1. α-cristobalite SiO2(101) with 4.9 single silanols per nm², band of the Hf-O stretch of OH bonded to Hf (mixed with the motion of the slab's own bonds; the highest in wavenumber of 3 such; one mode per cell) at the reacting site before the step Hf-O-H* + SiCl4 → Hf-O-SiCl3* + HCl (earlier: HfCl4 binds at O-H and loses Cl as HCl, then H2O replaces the grafted group's Cl with OH, releasing HCl (three times)), 1.6 nm² cell: rev-vdW-DF2 average interatomic distance in the bonds that stretch 1.924 angstrom
2. amorphous ternary oxide containing indium and gallium in a mole ratio of 3 to 1, In atom (bonded to 5 O; 3.95 Å from the defect) at an O vacancy holding one H (charge +1; as H on metal; the missing O was bonded to 3 In; nearest metals In at 2.0 Å, In at 2.1 Å, In at 2.2 Å, In at 3.7 Å and In at 3.7 Å): r²SCAN (remark: not checked against measurements; a learned potential made the glass; without the cell's charged background, about 0.2 eV higher per unit of positive charge; with the core hole its sign may differ) In 1s BE shift (initial state only) vs. mean In BE of the defect-free film 0.10 eV, initial-state contribution to the In 1s binding energy shift, referenced to the same atom with no defect present 0.07 eV
3. amorphous InGaZnO4 of low density (5.24 g/cm³), Zn atom (bonded to 4 O; 2.61 Å from the defect) at interstitial H (charge -1; as H on metal; nearest metals Zn at 1.6 Å, Zn at 2.6 Å, Ga at 2.7 Å, Zn at 3.1 Å and In at 3.1 Å): r²SCAN (remark: such values missed their lab check; a learned potential made the glass; usually not the lowest form at this charge; the sign means little, as η is near 1) ⁶⁷Zn C_Q 17.3 MHz, asymmetry parameter η of the electric field gradient tensor 0.92
4. AlAs (F4̄3m), under [100] uniaxial tensile stress: r²SCAN lateral strain ε_lat parallel to [010] at 15% axial extension -3.6 %, lateral strain ε_lat parallel to [010] at 17.5% axial extension -3.9 %, lateral strain ε_lat parallel to [010] at 20% axial extension -4.2 %, lateral strain ε_lat parallel to [010] at 22.5% axial extension -4.4 %, lateral strain ε_lat parallel to [010] at 25% axial extension -4.6 %, lateral strain ε_lat parallel to [010] at 27.5% axial extension -4.7 %
5. gaseous HfMe(NMe2)2, name: bis(dimethylamido)(methyl)hafnium: ωB97X-D3(BJ) zero-point energy 5.365 eV
6. amorphous Al₂O₃ with 7.2 OH/nm², bis(dimethylamino)dimethylsilane adsorbed, lateral cell area: 1.11 nm²: transition-state theory on optB88-vdW//r2SCAN+rVV10 (remark: not checked against measurements; one patch of a glass that a learned potential made; the slab has a lower form) activation energy for molecular desorption from the Arrhenius equation at 250 °C 1.42 eV, 150 °C rate constant for desorption as the intact molecule, as log10(k/s⁻¹) 4.1, 250 °C rate constant for desorption as the intact molecule, as log10(k/s⁻¹) 7.4, 350 °C rate constant for desorption as the intact molecule, as log10(k/s⁻¹) 9.6, 450 °C rate constant for desorption as the intact molecule, as log10(k/s⁻¹) 11.1
7. TiAl₂ (Cmmm), Oᵢ, a < b setting: r²SCAN (remark: not checked against measurements) ΔEf relative to the most stable O site (Al-rich limit set by E_f = 0 for a native defect) 0.00 eV, ΔEf relative to the most stable O site (Ti-rich limit set by E_f = 0 for a native defect) 0.00 eV, ΔEf relative to the most stable O site (midpoint chemical potentials) 0.00 eV
8. an adlayer of SiH on Co(0001), 0.85 nm² cell: rev-vdW-DF2 (remark: not checked against measurements) E_f per adsorbate at 1.2 nm⁻² (average, referenced to SiH₄(g) and H₂(g)) -0.99 eV, E_f per adsorbate at 9.4 nm⁻² (average, referenced to SiH₄(g) and H₂(g)) -1.29 eV, E_f per adsorbate at 11.8 nm⁻² (average, referenced to SiH₄(g) and H₂(g)) -1.09 eV, E_f per adsorbate at 14.1 nm⁻² (average, referenced to SiH₄(g) and H₂(g)) -0.96 eV, E_f per adsorbate at 15.3 nm⁻² (average, referenced to SiH₄(g) and H₂(g)) -0.85 eV, E_f per adsorbate at 18.8 nm⁻² (average, referenced to SiH₄(g) and H₂(g)) -0.23 eV
9. single silicon solute atom on a substitutional site 4.6 Å below the (100) surface of tungsten: BEEF-vdW on rescaled rev-vdW-DF2 geometries (remark: the same calculation in rev-vdW-DF2 missed its lab check on pure metals) Si_W defect formation energy with chemical potentials from solid Si and solid W 0.90 eV
10. Si(111) with one H on each top Si atom, etch step (*Si)Ge(OH)3 + H2O(g) → *SiH + Ge(OH)4(g) (H2O breaking the last Ge-Si back bond), lateral cell area of 1.15 nm²: transition-state theory on HSE06-D3(BJ)//r2SCAN+rVV10 (remark: r2SCAN+rVV10 missed its lab check on barriers) log10 of the reaction rate per free site (s⁻¹) from the gas at 1 Torr and 25 °C -24.0, log10 of the reaction rate per free site (s⁻¹) from the gas at 1 Torr and 250 °C -13.0, log10 of the reaction rate per free site (s⁻¹) from the gas at 1 Torr and 600 °C -7.1, log10 of the kinetic constant in s⁻¹ for the adsorbed molecule passing over the barrier at 25 °C -20.3, log10 of the kinetic constant in s⁻¹ for the adsorbed molecule passing over the barrier at 250 °C -6.6, log10 of the kinetic constant in s⁻¹ for the adsorbed molecule passing over the barrier at 600 °C 0.7
11. gaseous TaPhF4, name: tetrafluoro(phenyl)tantalum: ωB97X-D3(BJ) Ta Hirshfeld charge 0.92 e, Hirshfeld charge on the phenyl ligand -0.05 e, lowest F Hirshfeld atomic charge -0.22 e, maximum Hirshfeld atomic charge q_max(F) -0.21 e
12. gas-phase dissociative ionization e⁻ + 1-C6H12 → CH2CHCH2CH2 + C2H5⁺ + 2 e⁻, parent molecule: 1-hexene: CCSD(T)//ωB97X-D3(BJ) thermochemical reaction threshold ΔE(0 K) 11.84 eV
13. m-HfO₂, Re_Hf, total magnetic moment 3 μB for q = 0 and 2 μB for q = -1: r²SCAN generalised configuration coordinate offset ΔQ between the 0 and -1 charge states 1.56 amu^½ Å, peak atomic displacement for the 0/-1 charge-state pair 0.15 angstrom
14. hydroxylated anatase TiO2(001), with 4.7 terminal OH per nm², O atom (in C9H21O6Ti; bonded to C and Ti; accepting an H bond from O; one of 3 alike) of the adsorbed product of the step O-Ti(OiPr)3* + O3 → O-Ti(OiPr)2(OCMe2-OOOH)* (earlier: Ti(OiPr)4 binds at O-H and loses OiPr as iPrOH), coverage 0.78 per nm²: HSE06 ΔSCF on r2SCAN+rVV10 geometries (remark: not checked against measurements; the real surface's full reconstruction is left out; the product may have lower forms) core-level O 1s binding-energy shift (relative to O bonded to C and Ti in gaseous Ti(OiPr)4) -0.29 eV
15. MoO₂(C₂H₅)Cl/Mo(110) adsorption system: RPBE//rev-vdW-DF2 (remark: the same calculation in rev-vdW-DF2 missed its lab check) ΔEf (vs. Mo(s), CH₄(g), HCl(g), H₂O(g), H₂(g)) -0.77 eV
16. MgO with a hydroxylated (111) face carrying bridging OH at an areal density of 13.1 nm⁻², Hf atom (in Cl3Hf; bonded to 3 Cl, and to 3 O of the surface) of the adsorbed product of the step O-H* + HfCl4 → O-HfCl3* + HCl, 1.09 nm⁻² coverage: PBEsol ΔSCF on r2SCAN+rVV10 geometries (remark: its lab check passed, but had no case like this; its calibration, in a metal, may not carry over; the product may have lower forms; less sure for a transition metal in a compound) Hf 4f7/2 core ionization energy (relative to the vacuum level of the surface with no adsorbate, calibrated using one experimental peak) 19.04 eV